DFT results

Compound; System; Theory; Remark; d(H–C) of the reacting pair at the TS [Å]; d(Al–O) of the reacting pair at the TS [Å]; d(O–H) of the reacting pair at the TS [Å]; d(Al–C) of the reacting pair at the TS [Å]
methylated amorphous SiO2 (a model of SiOCH), with 2.8 Si-CH3 and 1.4 OH per nm²; "reaction O-H* + Al(iBu)3 → O-Al(iBu)2* + isobutane (Al(iBu)3 = triisobutylaluminium) at a full inhibitor layer of (dimethylamino)trimethylsilane (bound by SiMe3(NMe2) + H* → SiC3H9* + C2H7N; 0.7 per nm²), 1.45 nm² cell"; r²SCAN+rVV10; "one patch of a glass that a learned potential made; the slab may have a lower form"; 1.54; 1.96; 1.16; 2.13